Formula, Symmetry, Theory, Bulk modulus [GPa]
ordered Li2Sn0.5Si0.5S3, "Cm, no. 8", DFT (PBEsol), 35
LiMgP, R-3m, DFT (PBEsol), 51